First-principles data

Sm2Zr2O7 in Fd-3m, (211) surface
functional: r2SCAN meta-GGA
γ_surf: 1.78 J m⁻²

Sm6RuO12 in R-3
functional: r2SCAN meta-GGA
mass density: 7.22 g cm⁻³
decomposition energy (negative if stable): 30 meV/atom

Sc4Ga2O in I4/mmm
functional: phonons alone in r2SCAN, at 300 K
conduction-electron mean free path at 300 K calculated with r2SCAN plus any correction for spin-orbit interaction: 13.0 nm
phonon-limited electrical resistivity at 300 K (r2SCAN, including any spin-orbit correction): 63.90 μΩ·cm

Ra3RuO7 in P4/mbm
functional: r2SCAN meta-GGA
remark: the magnetic order is undecided
net magnetization: 0.00 Bohr magnetons per atom

TiW7 in P4/mmm
functional: r2SCAN, for the best-conducting or the mean polarisation
remark: above a zero of ε1 at 2.26 eV that is too damped to count
first plasmon energy E_p (best-conducting or mean polarisation): 15.67 eV

Mg2Pt in I4/mcm, (211) slab
functional: r2SCAN meta-GGA
workfunction: 3.90 eV

Rb2Li2GeO4 in P-1, (010) slab
functional: r2SCAN+rVV10
γ_surf: 0.61 J m⁻²

CuInTe2 (copper indium telluride) in I-42d
functional: HSE06 hybrid DFT
enthalpy of formation: -0.43 eV/atom
observed: formation enthalpy = -107.1 kJ/mol

Pb4Zr3TiO12 (PZT 75/25) in P1, carriers: holes
functional: HSE06 with spin-orbit coupling where it matters, at 300 K
density of states effective mass of holes calculated with the HSE06 hybrid functional: 1.66 m_0

Zn5In2Te8 in I-4m2, (100) surface
functional: r2SCAN+rVV10
valence band maximum below the vacuum level: 5.41 eV

Y6SbO12 in R-3
functional: r2SCAN meta-GGA
net magnetization: 0.05 Bohr magnetons per atom

Ho2Al3Si2 in C2/m, (111) slab
functional: r2SCAN meta-GGA
workfunction: 4.18 eV

rhombohedral Y2Fe17 in R-3m
functional: DFT (PBEsol)
average phonon-limited current spin polarization: 72 %
largest phonon-limited transport spin polarisation along any direction: 76 %
abs(mean current spin polarization), e–ph scattering only: 72 %
electron-phonon resistivity at 300 K along the direction of highest conductivity: 146.64 μΩ·cm

Rb2TiTeO6 in R3
functional: r2SCAN meta-GGA
net magnetization: 0.00 Bohr magnetons per atom

Ca5Sn3O in I4/mcm, (112) surface
functional: r2SCAN meta-GGA
γ_surf: 0.66 J m⁻²

Ag2HgGeTeS3 in P1, (100) surface
functional: r2SCAN+rVV10
γ_surf: 0.36 J m⁻²